formula & space group & system & method & remark & result \\
\hline
TiAl3-type Pd3In & I4/mmm & +1.5% uniaxial strain along [110] & PET-OMat-S (machine-learned potential) & - & ΔE vs. the undeformed cell 0.938 meV atom⁻¹; uniaxial stress (tension positive) 1.175 GPa \\
V2MoO8 & Cmm2 & -2% uniaxial strain along [001] & r2SCAN & - & ΔE vs. the undeformed cell 0.753 meV atom⁻¹; uniaxial stress (tension positive) -0.996 GPa \\
GeSiO4 & Cmmm, no. 65 & +2% equibiaxial strain in (001), other strain components zero & r2SCAN & - & ΔE vs. the undeformed cell 10.79 meV atom⁻¹; direction-averaged in-plane stress σip (positive for tension) 10.21 GPa \\
InNiF6 & R-3, no. 148 & +3% [0001] uniaxial strain & PBEsol & doubtful & ΔE vs. the undeformed cell 2.195 meV atom⁻¹; uniaxial stress (tension positive) 1.921 GPa \\
Si-III & - & -1% (111) biaxial strain & MS1 & - & ΔE vs. the undeformed cell 2.617 meV atom⁻¹; direction-averaged in-plane stress σip (positive for tension) -2.284 GPa \\
PbHfO3 & R3m, no. 160 & -1.5% (0001) biaxial strain & PET-OMat-S+D3(BJ) (machine-learned potential) & - & ΔE vs. the undeformed cell 5.791 meV atom⁻¹; direction-averaged in-plane stress σip (positive for tension) -4.352 GPa \\
Mg4TeSe3 & Pm-3m, no. 221 & +2% (111) biaxial strain & PBEsol+D3(BJ)-ATM & - & ΔE vs. the undeformed cell 6.599 meV atom⁻¹; direction-averaged in-plane stress σip (positive for tension) 2.448 GPa \\
Be6S5O & P31m, no. 157 & +1.6% equibiaxial strain in (0001), other strain components zero & r2SCAN+D3(BJ) & - & ΔE vs. the undeformed cell 5.690 meV atom⁻¹; direction-averaged in-plane stress σip (positive for tension) 4.313 GPa \\
InAl4PAs4 & R3m, no. 160 & +1.5% strain along the [0001] axis, no transverse cell relaxation & SevenNet-l3i5 (machine-learned potential) & - & ΔE vs. the undeformed cell 1.933 meV atom⁻¹; uniaxial stress (tension positive) 1.687 GPa \\
Cd2SnO4 & Pbam, no. 55 & sheared by +2.4% between the [001] and [010] axes & r2SCAN & - & ΔE vs. the undeformed cell 1.353 meV atom⁻¹; τ 1.420 GPa \\
hexagonal Mg3BN3 & - & -1.5% (0001) biaxial strain & MS1 & - & ΔE vs. the undeformed cell 4.550 meV atom⁻¹; direction-averaged in-plane stress σip (positive for tension) -3.656 GPa \\
SrCu2Sn2 & C2/m, no. 12 & -1% [001] uniaxial strain & PET-MAD-S 1.6 (machine-learned potential) & - & ΔE vs. the undeformed cell 0.696 meV atom⁻¹; uniaxial stress (tension positive) -0.991 GPa \\
Ti2NbV2Fe & C2/m, no. 12 & -1.5% (100) biaxial strain & r2SCAN+rVV10 & - & ΔE vs. the undeformed cell 5.901 meV atom⁻¹; direction-averaged in-plane stress σip (positive for tension) -4.184 GPa \\
monoclinic LaNbO4 & - & +2% equibiaxial strain in (010), other strain components zero & r2SCAN & - & ΔE vs. the undeformed cell 10.14 meV atom⁻¹; direction-averaged in-plane stress σip (positive for tension) 5.487 GPa \\
Cd5ZnSeS3Te2 & Cm & -3% biaxial strain in the (010) plane & r2SCAN+D4 & - & ΔE vs. the undeformed cell 11.13 meV atom⁻¹; direction-averaged in-plane stress σip (positive for tension) -2.026 GPa \\
zinc-blende MgSe & - & -2.4% (111) biaxial strain & PBEsol & - & ΔE vs. the undeformed cell 8.039 meV atom⁻¹; direction-averaged in-plane stress σip (positive for tension) -2.073 GPa \\
AgSc2AsSe2 & I-4m2 & +1% uniaxial strain along [100] & optB88-vdW & - & ΔE vs. the undeformed cell 0.213 meV atom⁻¹; uniaxial stress (tension positive) 0.244 GPa \\
Mg3ZnO4 & R-3m, no. 166 & -0.8% [1-100] uniaxial strain & rigid-ion Morse (force field) & - & ΔE vs. the undeformed cell 0.503 meV atom⁻¹; uniaxial stress (tension positive) -2.142 GPa \\
Sn2PtS4Se2 & C2/m & +0.5% biaxial strain in the (100) plane & rev-vdW-DF2 & - & ΔE vs. the undeformed cell 0.228 meV atom⁻¹; direction-averaged in-plane stress σip (positive for tension) 0.319 GPa \\
FrYSe2 & R-3m, no. 166 & +1.6% strain along the [11-20] axis, no transverse cell relaxation & r2SCAN+SOC & - & ΔE vs. the undeformed cell 1.793 meV atom⁻¹; uniaxial stress (tension positive) 1.061 GPa \\
Pb3CdTe4 & Pmmm & +2% biaxial strain in the (001) plane, other dimensions held & HISS+SOC & - & ΔE vs. the undeformed cell 8.157 meV atom⁻¹; direction-averaged in-plane stress σip (positive for tension) 1.926 GPa \\
AlGe2Sb & I-42d, no. 122 & +1.6% equibiaxial strain in (001), other strain components zero & CHGNet 0.3.0 (machine-learned potential) & doubtful: it relaxed to a cell whose proportions differ from the given one's by over 8% & ΔE vs. the undeformed cell 4.892 meV atom⁻¹; direction-averaged in-plane stress σip (positive for tension) 1.764 GPa \\
LaLuCu2O2Se2 & P4mm & -2% biaxial strain in the (100) plane & r2SCAN & - & ΔE vs. the undeformed cell 7.487 meV atom⁻¹; direction-averaged in-plane stress σip (positive for tension) -3.633 GPa \\
Gd3GaO & Pm-3m, no. 221 & -1.2% [001] uniaxial strain & MACE-MPA-0 (machine-learned potential) & not the ground state & ΔE vs. the undeformed cell 1.281 meV atom⁻¹; uniaxial stress (tension positive) -1.566 GPa \\
hexagonal LiO & P63/mmc & -1% uniaxial strain along [11-20] & PBEsol & - & ΔE vs. the undeformed cell 0.515 meV atom⁻¹; uniaxial stress (tension positive) -1.569 GPa \\
IrSb3 & Im-3 & -1.6% biaxial strain in the (111) plane & PBEsol & - & ΔE vs. the undeformed cell 8.227 meV atom⁻¹; direction-averaged in-plane stress σip (positive for tension) -3.368 GPa \\
AlB2P2As & I-4m2, no. 119 & +3% (100) biaxial strain & PET-OMat-S (machine-learned potential) & - & ΔE vs. the undeformed cell 22.99 meV atom⁻¹; direction-averaged in-plane stress σip (positive for tension) 7.781 GPa \\
lithium niobite (LiNbO2) & - & -3% [11-20] uniaxial strain & MS0 & - & ΔE vs. the undeformed cell 12.21 meV atom⁻¹; uniaxial stress (tension positive) -13.46 GPa \\
Y2In & P63/mmc & +2.4% uniaxial strain along [1-100], other dimensions held & PET-OMat-S (machine-learned potential) & - & ΔE vs. the undeformed cell 4.149 meV atom⁻¹; uniaxial stress (tension positive) 1.870 GPa \\
SrCO3 & R3m, no. 160 & +1.5% strain along the [0001] axis, no transverse cell relaxation & LDA & - & ΔE vs. the undeformed cell 0.207 meV atom⁻¹; uniaxial stress (tension positive) 0.808 GPa \\
GaAl2NP2 & P3m1 & +1% biaxial strain in the (0001) plane & PBEsol & - & ΔE vs. the undeformed cell 2.111 meV atom⁻¹; direction-averaged in-plane stress σip (positive for tension) 2.026 GPa \\
Al3P2Sb & I-4m2, no. 119 & +1% (001) biaxial strain & SOGGA & - & ΔE vs. the undeformed cell 1.418 meV atom⁻¹; direction-averaged in-plane stress σip (positive for tension) 1.006 GPa \\